First-principles data

Q: What does optB86b-vdW give for Cr3Si-type Nb$_{3}$Pt?
A: The average DOS within approximately ±0.4 eV of the Fermi level is 1.121 states/eV per atom.